formula; symmetry; case; theory; ΔEf [eV per atom]
Y2ScN3; C2/m; -; HSE06; -1.84
W5Nb5Ta2; C2/m, monoclinic; -; r²SCAN; -0.05
Sn3Mn2O8; P6_3mc, hexagonal; -; r²SCAN+U; -1.93
cadmium fluorosulfate; P-3, trigonal; -; r²SCAN+rVV10; -1.66
Sc3CuGe3; C2/m; -; r²SCAN+rVV10; -0.80
Ba2SnAs2O8; R-3m, rhombohedral; -; r²SCAN; -2.08
Co16ZnGe7O32; Cm, monoclinic; -; HSE06; -1.58
Cr3Ni12Zn; P4/mmm; -; PBEsol; -0.05
β-lanthanum; -; without spin polarization; r²SCAN; 0.01
Y16Si31P; Fmm2, orthorhombic; -; PBEsol; -0.63
RhGdSr3O6; R-3c, rhombohedral; -; r²SCAN; -2.78
Sc2MoO6; P42/mnm; -; HSE06; -2.89
CuCsSe4; P2_12_12_1, orthorhombic; -; r²SCAN; -0.52
Ta4Ba5O15; P-3m1, trigonal; -; r²SCAN; -3.31
Ga2Cu9Y; I4_1/amd, tetragonal; -; r²SCAN; -0.17
AlCuP2S6; R3, rhombohedral; -; r²SCAN+D4; -0.55
Sn15SiO32; Fmmm; -; B3LYP; -1.70
Sc15NiZn8O32; C2/m, monoclinic; -; HSE06; -2.95
Zn3Hf2; Cmcm, orthorhombic; -; r²SCAN; -0.25
Ga3NiGdGe; I4mm, tetragonal; -; r²SCAN; -0.53
TiGa4O8; C2/m, monoclinic; -; r²SCAN; -2.37
Co4CaCsP4; P4/mmm, tetragonal; without spin polarization; r²SCAN; -0.69
Pd5Ge2; C2/c, monoclinic; -; r²SCAN; -0.43
CaCu2Si; Pnma; -; r²SCAN; -0.30
Sn8Pb7AgTe16; P1, triclinic; -; HSEsol; -0.32
La3ScO6; Ia-3; -; r²SCAN; -3.65
AuPt4Mg; Cmmm, orthorhombic; -; r²SCAN; -0.37
CuYBaSe3; Cmcm, orthorhombic; -; r²SCAN+rVV10; -1.86
Ba24CoSn7O40; I-4; -; r²SCAN; -2.53
Sc5Si4; Cmce; -; r²SCAN; -0.80
La3Ba5Te8; R-3m, rhombohedral; -; r²SCAN; -1.98
Zn3MgTe4; P-43m, cubic; -; r²SCAN+rVV10; -0.64